{"compound": "HfNb2C3", "space_group": "P-3m1", "method": "SevenNet-l3i5 (machine-learned potential)", "bulk modulus [GPa]": 271}
{"compound": "rhombohedral AuV2C", "space_group": "#166", "method": "PET-OMat-S (machine-learned potential)", "bulk modulus [GPa]": 175}